compound; symmetry; system; method; result
orthorhombic Tl2SrBeI6; Cmc2_1; temperature: 300; Boltzmann equation in PET-MAD, on a structure that the potential relaxed and DFT didn't; average phonon linewidth-to-frequency ratio at 300 K from the Boltzmann transport equation with a machine-learned interatomic potential 10.0 %
rhombohedral SrHgO2; R-3m; temperature: 300; Boltzmann equation in PET-OMat, on a structure that the potential relaxed and DFT didn't; "average lattice thermal conductivity at 300 K from the Boltzmann transport equation with a machine-learned potential 8.56 W/(m K); lattice thermal conductivity along the most conductive direction at 300 K from the Boltzmann transport equation with a machine-learned potential 12.37 W/(m K); smallest principal value of the MLIP-based BTE lattice thermal conductivity tensor at 300 K 6.65 W/(m K); κL anisotropy (max/min) at 300 K from the phonon BTE with an ML potential 1.86; direction-averaged LTC in the isotopically pure limit at 300 K (MLP-based phonon BTE) 8.61 W/(m K); average phonon linewidth-to-frequency ratio at 300 K from the Boltzmann transport equation with a machine-learned interatomic potential 2.8 %"
cubic MgTeSe; P2_13; -; hybrid DFT (HSE06); calculated E_gap 2.13 eV
LiNiH3; Pm-3m; -; DFT (r2SCAN); electrical resistivity of a square nanowire 8 nm wide at 300 K (r2SCAN) 8.2 uOhm cm